At the LDA level, YBiO<sub>2</sub>I<sub>2</sub> in P4mm (remark: doubtful) shows a reciprocal of the direction-averaged inverse hole effective mass of 0.595 m_e.
According to LDA, BiSb<sub>3</sub>S<sub>4</sub>F<sub>4</sub> in Pm (remark: doubtful) has a reciprocal of the direction-averaged inverse hole effective mass of 1.149 m_e.
According to PBEsol, CsRbHCl in R3m (remark: doubtful) has a reciprocal of the direction-averaged inverse hole effective mass of 5.083 m_e.
According to WC, strontium carbonate (SrCO<sub>3</sub>) in Imm2 (remark: doubtful) has a reciprocal of the direction-averaged inverse hole effective mass of 3.609 m_e.
According to r2SCAN+rVV10, sodium rubidium telluride (NaRbTe) in F-43m (remark: doubtful) has a reciprocal of the direction-averaged inverse hole effective mass of 8.904 m_e.
According to PBEsol+D3(BJ), CaTlO<sub>6</sub>Cl in P312 (remark: doubtful) has a reciprocal of the direction-averaged inverse hole effective mass of 4.990 m_e.
At the r2SCAN level, LaCdAsO in P4/nmm shows a reciprocal of the direction-averaged inverse hole effective mass of 0.358 m_e.
According to LDA, RbCaSbBr<sub>6</sub> in P312 (remark: doubtful: it relaxed to a cell whose proportions differ from the given one's by over 8%) has a reciprocal of the direction-averaged inverse hole effective mass of 1.824 m_e.
At the HSE06 level, Ca2NF in Fd-3m (remark: doubtful) shows a reciprocal of the direction-averaged inverse hole effective mass of 2.711 m_e.
At the r2SCAN level, ordered SiSe<sub>0.5</sub>S<sub>1.5</sub> in C2 shows a reciprocal of the direction-averaged inverse hole effective mass of 1.248 m_e, a VRH shear modulus G of 20.74 GPa, a Hill-averaged Young's modulus of 50.11 GPa, a highest phonon frequency at q = 0 for the cell used in the calculation of 538.6 cm⁻¹, a formation energy referenced to the I-42d phases of SiS<sub>2</sub> and SiSe<sub>2</sub> of 5.721 meV atom⁻¹ and a ν (Hill average) of 0.208.
According to TASK, Cu<sub>2</sub>CaSnSSe<sub>3</sub> in Cm (remark: doubtful) has a reciprocal of the direction-averaged inverse hole effective mass of 0.907 m_e.
According to PBEsol, MgHg<sub>3</sub>Zn<sub>2</sub>S<sub>2</sub>Se<sub>4</sub> in P1 (remark: doubtful: the gap is so narrow that the bands may be inverted) has a reciprocal of the direction-averaged inverse hole effective mass of 0.081 m_e.
According to r2SCAN, rubidium potassium sulfide (RbKS) in F-43m (remark: doubtful) has a reciprocal of the direction-averaged inverse hole effective mass of 3.035 m_e.
According to rVV10, Al2S2ClBr in Cm (remark: doubtful) has a reciprocal of the direction-averaged inverse hole effective mass of 1.020 m_e.
At the r2SCAN level, Rh<sub>4</sub>As<sub>4</sub>SO<sub>3</sub> in Cm shows a reciprocal of the direction-averaged inverse hole effective mass of 0.675 m_e.
At the PBEsol level, Li<sub>4</sub>AgNI<sub>2</sub> in Immm (remark: doubtful) shows a reciprocal of the direction-averaged inverse hole effective mass of 1.026 m_e.